Calculated properties

- Pd_Si in TaSi2(10-12) (Si termination, depth 1.9 Å): RPBE on rescaled rev-vdW-DF2 geometries (remark: the same calculation in rev-vdW-DF2 missed its lab check on pure metals) formation energy of substitutional Pd on the Si site (referenced to the elemental solids) 1.05 eV, segregation energy E_seg with respect to the same type of site at a depth of 4.2 Å (negative if this site is favoured) -0.13 eV
- beta-Ga2O3 (space group C2/m, No. 12), Ti_Ga, on the Ga site with 6 O neighbours at a mean 2.00 Å, net spin 0 μB at charge +1 and 1 μB at charge 0: HISS (remark: such values missed their lab check) reorganization energy in charge state +1, from the optimized geometry of charge state 0 1.17 eV, Huang–Rhys factor in charge state +1, starting from the geometry of charge state 0 19, ħΩ (charge +1, +1/0 configuration coordinate) 57 meV, reorganization energy in charge state 0, from the optimized geometry of charge state +1 1.21 eV, Huang–Rhys factor in charge state 0, starting from the geometry of charge state +1 21, ħΩ (charge 0, +1/0 configuration coordinate) 54 meV
- gaseous HfCl(OH)2, name: chlorodihydroxohafnium: binary-encounter-Bethe (BEB) theory on G0W0 levels//ωB97X-D3(BJ) (remark: not checked against measurements) σ_ion (total, electron impact, 50 eV) 11.8 Å², σ_ion (total, electron impact, 70 eV) 12.4 Å², σ_ion (total, electron impact, 100 eV) 12.1 Å², σ_ion (total, electron impact, 200 eV) 9.74 Å², σ_ion (total, electron impact, 500 eV) 5.80 Å², σ_ion (total, electron impact, 1000 eV) 3.53 Å²
- monoclinic HfO2 (space group P21/c), Lu on Hf's site next to Ti on Hf's site, charge +1, spin 1, about C1 symmetry, nucleus: O with 2 Hf at 2.13 to 2.21 Å and 1 Lu at 2.30 Å, 5.09 Å from the atom with the most spin: r2SCAN on HSE06 geometries (remark: in a test radical the isotropic part was over 25% off the all-electron value) isotropic part of the ¹⁷O hyperfine tensor -39.2 MHz, electron–nuclear dipolar coupling constant T for ¹⁷O (A∥ = A_iso + 2T) -49.0 MHz
- adsorbate-free Mo(110), band of the symmetric C-H stretch of CH3 bonded to O (one mode per cell) at the reacting site before the step OMe* → O* + CH3* (earlier: OMe is adsorbed alone), 1.1 nm² cell: r2SCAN+rVV10 (remark: not checked against measurements) per-cell infrared absorption intensity for light polarized normal to the surface 18 km/mol
- antiferrodistortive SrTiO3, Ru_Ti, charge +2, spin 1, about C1 symmetry, nucleus: O with 1 Ru at 1.86 Å, 1 Ti at 2.16 Å and 2 Sr at 2.70 to 2.74 Å, 1.86 Å from the atom with the most spin, mean of 2 alike: PBEsol on HSE06 geometries (remark: some of the distortion may be the host's own) isotropic part of the ¹⁷O hyperfine tensor -1.29 MHz, electron–nuclear dipolar coupling constant T for ¹⁷O (A∥ = A_iso + 2T) -9.68 MHz, oxygen-17 quadrupole coupling constant (QCC) 2.66 MHz, net spin within the atom's Voronoi cell 0.112 electrons
- amorphous In-Ga-Zn oxide (In:Ga:Zn = 2:1:3), O atom (bonded to 4 Zn; 2.87 Å from the defect) at an O vacancy holding two H (charge +2; as one H on metal and a hydroxyl; the missing O was bonded to 1 Ga and 3 Zn; nearest metals Zn at 1.9 Å, Zn at 2.0 Å, Zn at 2.3 Å, Ga at 3.1 Å and Zn at 3.4 Å): DFT-r2SCAN (remark: not checked against measurements; a learned potential made the glass; without the cell's charged background, about 0.2 eV higher per unit of positive charge; with the core hole its sign may differ) O 1s binding energy shift without final-state effects, relative to the O average in the defect-free film 0.22 eV, O 1s binding energy shift in the initial-state approximation, relative to the same atom without the defect 0.12 eV
- interstitial O near the interface of Si2N2O on Si(001), 4.4 Å into the amorphous Si2N2O from interface 1, bonded to 2 Si at charge 0, bonded to 3 Si at charge -2: DFT-HSE06 (remark: one site in one model; shallow levels aren't counted; includes a wider rearrangement of the stack) stable charge state throughout the Si band gap 0.00 e